Sr2Pd6CuGe in C2/m / r2SCAN meta-GGA / occupation n_4d per Pd atom 9.5 / mean energy of the filled palladium 4d states measured from the Fermi level -2.67 eV / occupation n_3d per Cu atom 9.8 / mean energy of the filled copper 3d states measured from the Fermi level -2.39 eV / occupation n_4s per Ge atom 1.5 / mean energy of the filled germanium 4s states measured from the Fermi level -9.19 eV
hexagonal GdPdAl / r2SCAN meta-GGA / occupation n_3p per Al atom 2.2 / mean energy of the filled aluminum 3p states measured from the Fermi level -2.54 eV
NiCo2F6 in P42/mnm / r2SCAN+U / occupation n_3d per Ni atom 8.1 / occupied Ni 3d band center relative to the valence band maximum -2.57 eV / occupation n_3d per Co atom 7.1 / occupied Co 3d band center relative to the valence band maximum -2.13 eV / occupation n_2p per F atom 5.7 / occupied F 2p band center relative to the valence band maximum -4.21 eV
Na3Sr2MoO6 in C2/m / r2SCAN+U / occupation n_4d per Mo atom 3.5 / occupied Mo 4d band center relative to the valence band maximum -4.66 eV / occupation n_2p per O atom 5.2 / occupied O 2p band center relative to the valence band maximum -3.18 eV